Simulation summary

Zn2Hg2Se3Te (P-4m2), neutral fluorine in an interstitial position, supercell size: 32 atoms
functional: HISS
calculated largest gap near EF: 0.489 eV
maximum site-projected spin moment: 0.333 μB

Sc3AlN4 (Pmmn), (001) surface, 12.3 Å film
functional: DFT-HSE06
VBM depth below vacuum: 3.73 eV

Sn6Co4Y (I-42m), (001) surface, 13.9-Å-thick slab
functional: r2SCAN+rVV10
DOS near EF (about ±0.2 eV): 0.600 states/eV per atom

Sc4AsTe3 (Cmmm), P substituting for As, 1 in 4
functional: optPBE-vdW
DOS near EF (about ±0.4 eV): 0.625 states/eV per atom